DFT results

LAK on r2SCAN geometries predicts that P42/mnm SnO2 with [I_O] = 1.1×10²¹ cm⁻³ (2.08% of O sites) (periodic array of neutral dopants, at the undoped r2SCAN lattice, site symmetry m, no spin-orbit coupling) (remark: the same calculation in HSE06 missed its lab check; another form is close in energy, and other methods may prefer it) has a c-axis electron conductivity mass of the pristine host under equivalent rigid-band n-type doping of 0.358 mₑ and a m*_opt ⊥ c (undoped host, rigid bands, same n) of 0.439 mₑ.
DFT-r2SCAN predicts that P63mc ZnO containing 2.6×10²¹ cm⁻³ of Hf_Zn substitutional defects (6.25% of Zn sites) (periodic array of neutral dopants, at the undoped r2SCAN lattice, site symmetry 3m, no spin-orbit coupling) (remark: the same calculation in HSE06 missed its lab check; another form is close in energy, and other methods may prefer it) has a c-axis electron conductivity mass of the pristine host under equivalent rigid-band n-type doping of 0.676 mₑ and a m*_opt ⊥ c (undoped host, rigid bands, same n) of 0.722 mₑ.